DFT results

compound & symmetry & system & method & remark & result \\
\hline
HZO & Pc & F$_{\mathrm{O}}$–Al$_{\mathrm{Hf}}$ complex, ordered alloy, lowest-energy configuration for each charge state & DFT-r2SCAN & the supercell may bias an open shell's anisotropy; not checked against measurements & lowest principal value of the elastic dipole (positive if it expands the crystal) (charge -1, Fermi level at the valence band top) -2.0 eV; middle principal value of the elastic dipole (positive if it expands the crystal) (charge -1, Fermi level at the valence band top) 0.8 eV; highest principal value of the elastic dipole (positive if it expands the crystal) (charge -1, Fermi level at the valence band top) 5.0 eV \\
diamond cubic silicon & - & As$_{\mathrm{i}}$, q = +1 & r²SCAN + T-matrix & not checked against measurements & resonant phonon-scattering frequency 2.1 THz \\
Yb-substituted AlN in the layered hexagonal phase, kept flat, with Yb at 16.7% cation-site occupancy & - & fully relaxed, single Al$_{40}$Yb$_8$N$_{48}$ SQS & DFT-r2SCAN & not checked against measurements & lattice constant a 3.391 Å; lattice constant c 4.338 Å \\
polar orthorhombic (Pca21) HfO$_2$ with Y on 6.25% of the cation sites and Nb on 6.25% of the cation sites & - & (001) thin film under 0% epitaxial strain, equal biaxial, one Hf$_{28}$Y$_2$Nb$_2$O$_{64}$ SQS supercell, single-domain, Cartesian 1 along the longest lattice vector of the polar cell, 3 along +P with fluorite as the zero of polarization & DFT-PBEsol & not checked against measurements & elastic constant C11 374 GPa; elastic constant C22 388 GPa; elastic constant C33 378 GPa; elastic constant C23 129 GPa; elastic constant C13 115 GPa; elastic constant C12 147 GPa \\
amorphous TiO$_2$ with 4.1×10¹⁴ OH/cm² & - & tricarbonyl(trimethylenemethane)ruthenium adsorbed on a full inhibitor layer of butylphosphonic acid (bound by BuPO3H2 + OH* → PC4H10O3* + H2O; 3.4 per nm²), less one molecule per cell,, A = 1.46 nm² per cell & transition-state theory on r²SCAN+rVV10 & not checked against measurements; a better pose may have been missed; one patch of a glass that a learned potential made; the reference layer relaxed to a lower form; with estimated vibrations & log10 of the rate constant of molecular desorption in s⁻¹ (150 °C) 12.4 \\
Pd_5 adsorbed on a 2D h-BN monolayer & - & lowest-lying isomer found, unreacted with the support & r²SCAN+rVV10 & this method missed its lab check; a much lower form may have been missed; this method wrongly makes the bulk metal magnetic & energy per atom relative to the bulk metal 2.02 eV \\
2H-aluminum nitride & - & V$_{\mathrm{Al}}$, spin state with total moment 3 μB for defect charge 0 and 2 μB for defect charge -1 & DFT-HSE06 & such energies were too low in their lab check & vertical emission energy if radiative (electron capture at charge 0) 2.95 eV; vertical photoionization energy (electron release from charge -1) 4.22 eV; vertical emission energy if radiative (hole capture at charge -1) 1.37 eV; vertical photoionization energy (hole release from charge 0) 2.64 eV \\
amorphous indium gallium zinc oxide with an atomic ratio of In:Ga:Zn = 2:1:1 & - & O atom (bonded to 1 In, 1 Ga and 1 Zn; 2.52 Å from the defect) at interstitial H (charge -1; as a hydroxyl; nearest metals Ga at 2.3 Å, Zn at 2.5 Å, In at 2.7 Å, In at 2.8 Å and Zn at 2.8 Å) & HSE06 on r²SCAN geometries & such values missed their lab check; a learned potential made the glass; it may ionize in a larger cell; metals trap two of the electrons, and in HSE06 such forms are almost never as stable as charge +1; includes a lasting rearrangement of the glass & quadrupole coupling C_Q of ¹⁷O 4.66 MHz \\
Al2O3 & - & recoiling O atom, corundum structure, bonded to 4 Al, 190-atom cell at 0 K, kicked about 3° off [10-10], 39° from pointing at a bonded neighbour, on a line that passes 0.2 Å from the O atom 2.9 Å ahead, one trajectory after a recoil of 56.3 eV & HSE06 on r²SCAN geometries & not checked against measurements & energy stored in the relaxed damage 11.24 eV \\
gas-phase ion-pair formation e⁻ + SnMe2(iPr) → SnMe(iPr)⁺ + CH3⁻ + e⁻ & - & - & r²SCAN-D4//ωB97X-D3(BJ) & not checked against measurements & thermochemical threshold energy at 0 K 8.93 eV \\
the aqueous cleavage of the Sn-O bond of Sn(OH)3-OSn(OH)3 (a cluster model of SnO2) by Cl⁻ & - & 3 further explicit waters, etchant at 1 mol/L, a path on which the metal first binds the new group & LC-ωPBE-D3(BJ)/SMD//B3LYP-D4 & this method missed its lab check; the change with temperature is unreliable; the metal has fewer neighbors than in many solids, so may react far more easily than its film; the metal may hold too few waters; ωB97M-V's barriers on metals are below measured ones; forms with a further bridge, which can be much lower, were left out & log10 of the Eyring rate per bond in s⁻¹ (80 °C, 1 mol/L of etchant) 5.9 \\
gas-phase reaction WOF4 → WF4 + O & - & - & a collision-limit estimate on r²SCAN-D4//PBE0-D3(BJ) & not checked against measurements & log10 of an upper bound on the high-pressure rate constant in s⁻¹ (200 °C) -62.3; log10 of an upper bound on the high-pressure rate constant in s⁻¹ (300 °C) -48.3; log10 of an upper bound on the high-pressure rate constant in s⁻¹ (400 °C) -38.5 \\
hcp Mg & P63/mmc & - & r²SCAN + SOC & not checked against measurements & ballistic conductance per area (across the (0001) plane) 0.712 ×10¹⁵ S/m²; ballistic conductance per area (across the (10-10) plane) 0.685 ×10¹⁵ S/m²; ballistic conductance per area (across the (11-20) plane) 0.697 ×10¹⁵ S/m²; ballistic conductance per area (across the (10-11) plane) 0.709 ×10¹⁵ S/m²; ballistic conductance per area (mean over all planes) 0.717 ×10¹⁵ S/m² \\
polar Pca21 ZrO$_2$ containing 6.25 La atoms per 100 cation sites and 1.56 compensating vacancies per 100 O sites (dopants successively filling adjacent cation sheets normal to [001]) & - & tetragonal-phase-mediated homogeneous ferroelectric switching, Zr$_{30}$La$_2$O$_{63}$ supercell, zero external stress & r²SCAN+rVV10 & - & volume per cation site (at the transition state) 34.78 Å³; calculated band gap (at the transition state) 3.95 eV \\
amorphous In-Ga-Zn oxide (In:Ga:Zn = 2:1:3) & - & O atom (bonded to 2 In and 1 Ga at 1.79 to 2.20 Å), defect-free, quenched sample 2 & r²SCAN with semicore states & such values missed their lab check; a learned potential made the glass & quadrupole coupling C_Q of ¹⁷O 4.88 MHz \\
HBr on the fluorinated β-Ga$_2$O$_3$(010) surface carrying 2.9 terminal and 8.7 bridging F atoms per nm² & - & coverage 0.73 per nm², reacted: split into Br (on Ga) and H (on F), 1 Br-H bond opened & HSE06-D3//r²SCAN+rVV10 & not checked against measurements; the surface is metastable, as it has a lower form; other products may be lower & reactive adsorption energy from the gas (negative if exothermic) -1.01 eV \\
rutile TiO2 with 1 Er for Ti and 1 F for O in 8 formula units & - & lowest arrangement found, stress-free, space group Cm & r²SCAN+rVV10 & not checked against measurements; 4f levels left out & calculated band gap 2.51 eV \\
Si–N bond rupture upon H$_2$SO$_4$ attack on the silicon nitride model compound Si(NHSiH$_3$)$_2$(OH)-NHSiH$_3$ in aqueous media & - & associative reaction path, 1 M etchant as a preformed complex, 3 added explicit waters & r²SCAN-D4/SMD//B3LYP-D4 & this method missed its lab check; ωB97M-V's Si-N barriers are far below those from measured etch rates & Gibbs energy barrier at 25 °C (largest rise from the reactants or any minimum reached first) 24.3 kJ/mol; log10 of the Eyring rate per bond in s⁻¹ (25 °C, 1 mol/L of preassociated etchant) 8.5 \\
Br* + Si$_2$H$_6$* → HBr* + SiH$_3$SiH$_2$* on Si-terminated tetragonal MoSi$_2$(112) & - & - & harmonic transition-state theory on r²SCAN+rVV10//rev-vdW-DF2 & the same calculation in rev-vdW-DF2 missed its lab check on barriers; a lower path, on which other bonds change too, may exist & log10 of the forward rate constant in s⁻¹ (200 °C, per site at unit coverages) -0.9; log10 of the forward rate constant in s⁻¹ (300 °C, per site at unit coverages) 1.4; log10 of the forward rate constant in s⁻¹ (400 °C, per site at unit coverages) 3.0; log10 of the backward rate constant in s⁻¹ (300 °C, per site at unit coverages) 6.9 \\
reaction ring-C6* → chain-C6* on Al-terminated θ-CuAl2(001) & - & chain-C6: a chain of bare carbon atoms, ring-C6: a ring of bare carbon atoms & r²SCAN+rVV10//rev-vdW-DF2 & not checked against measurements; the surface itself rearranges & reaction energy (each species adsorbed separately) -1.03 eV \\
InGaZnO$_4$ in a low-density amorphous state at 5.24 g/cm³ & - & O atom (bonded to 3 In and 1 Zn; 2.74 Å from the defect) at an O vacancy holding one H (charge -1; as H on metal; the missing O was bonded to 2 In and 2 Zn; nearest metals In at 1.7 Å, Zn at 1.8 Å, In at 2.1 Å, Zn at 2.3 Å and Ga at 3.4 Å) & DFT-r2SCAN & such values missed their lab check; a learned potential made the glass; it may ionize in a larger cell; metals trap two of the electrons, and in HSE06 such forms are almost never as stable as charge +1 & quadrupole coupling C_Q of ¹⁷O 1.87 MHz; field-gradient asymmetry η 0.83 \\
ferroelectric LiTaO3 & R3c & Ru on Li's site & DD-RSH-CAM & a further charge may be stable; the carriers may be the host's own; a charge may not be stable & highest stable charge 5 e \\
NH$_2$NH on MeCp-covered Ir(111) (MeCp coverage 1.2 nm⁻²) & - & in-plane cell area 1.61 nm² & rev-vdW-DF2 & - & net Bader charge on the adsorbate -0.15 e; work function change on adsorption -0.55 eV; highest harmonic wavenumber of the adsorbate 3356 cm-1 \\
α-cristobalite SiO$_2$(101) with single silanols (one OH per surface Si) at 4.9 per nm² & - & reaction O-HfBr3* + H → O-HfBr2* + HBr (ligand's removal by a hydrogen atom; following O-H* + HfBr4 → O-HfBr3* + HBr; the grafted Hf is bonded to one O and one OH of the surface), A = 1.63 nm² per surface cell & r²SCAN+rVV10 & - & zero-point correction to the activation barrier (from the adsorbed state) 0.10 eV; zero-point correction to the transition-state energy (relative to the separated reactants) 0.12 eV; zero-point correction to the adsorption energy before reaction 0.03 eV; zero-point correction to the reaction energy (from the separated reactants to the separated products) 0.13 eV \\